DFT results

The Ge_In–Mg_In center in bixbyite indium(III) oxide (space group Ia-3) (charge +1, spin 1/2, on the In site with 6 O at a mean 2.18 Å and the In site with 6 O at a mean 2.19 Å, about C1 symmetry, nucleus: In with 5 O at 2.09 to 2.19 Å, 2.6 Å from the atom with the most spin) was studied in PBEsol on HSE06 geometries (remark: a lower, rearranged state exists; the isotropic part lacks core polarization), where its isotropic hyperfine coupling constant a_iso for ¹¹⁵In equals -117 MHz and its axial hyperfine parameter b for indium-115 (with A∥ = a + 2b) equals 1.45 MHz.